Computed values

| Compound | Space group | Method | Wavenumber of the lowest-lying optical phonon at the Brillouin zone centre (negative if imaginary) [cm^-1] |
|---|---|---|---|
| Cs₂SnBr₄Cl₂ | I4/mmm | AM05 | 20.97 |